Computed values

| Compound | Symmetry | System | Functional | Remark | Result | experiment |
|---|---|---|---|---|---|---|
| In2AlSb3 | No. 59 | (0 1 0) surface, 11.7 Å thin film | WC | - | work function 4.13 eV | - |
| MgCoO3 | No. 148 | (0001) surface, 13.5 Å thin film | PBEsol+DMFT | - | largest lasting moment of a d shell in the paramagnet 1.010 μB; largest instantaneous moment of a d shell 1.559 μB | - |
| Na3Bi | No. 165 | - | AM05 | doubtful: it includes the strain energy of another functional's geometry | energy of formation -0.35 eV/atom | Na3Bi (P63/mmc): formation enthalpy = -190.5 kJ/mol |
| LiAgCl2 | No. 115 | point defect Te(Cl), substituted fraction x = 1/16 | DFT-PBEsol | - | net spin moment of the cell 1 μB; largest spin moment on one atom 0.266 μB | - |